Simulation summary

When Cd6S5Se (Cm, #8) is calculated with PET-OMat-S (machine-learned potential), the volume per atom is 26.8 Å³ per atom.